Task: estimate the r2SCAN result for Sr2AlAsO6 (Fm-3m).
Answer: m<sub>e</sub>* 0.32 m_e

Q: What does r2SCAN give for BaUO2F4 (C2/m)?
A: The E<sub>form</sub> is -3.75 eV/atom.

Task: estimate the r²SCAN, from the optical spectrum result for Th2Pb (I4/mcm) (wavelength: 633, thickness: 10).
Answer: intraband plasma frequency 3.60 eV

Task: estimate the HSE06 result for Hf1 I2 N2 Zr1 (Pmm2, #25).
Answer: calculated direct gap E<sub>g</sub>^dir 2.38 eV

Q: What does r2SCAN give for Ge2 W1 Zr2 (P4/mbm, #127)?
A: The calculated band gap is 0.00 eV.

Task: estimate the r2SCAN result for Ta4NiGa (P4/mcc).
Answer: cell volume per atom 16.1 Å3/atom

Q: What does r2SCAN give for Ca1 Rh2 Si2 (I4/mmm, #139)?
A: The solar absorptance of a flat surface is 44 %, the plasmonic quality factor −ε<sub>1</sub>/ε<sub>2</sub> at 633 nm is 0.06, the reflectivity R(λ = 633 nm) is 52 %, the light transmittance τ<sub>v</sub> of a layer of thickness 10 nm under daylight illumination is 32 %, the reflectivity difference ΔR between polarisations at λ = 633 nm is 5 points and the imaginary part of the interband dielectric function averaged over 800–2500 nm is 24.6.

Task: estimate the r²SCAN+rVV10 result for Cl1 H1 Sc1 (R-3m, #166).
Answer: total magnetic moment per atom 0.00 Bohr magnetons per atom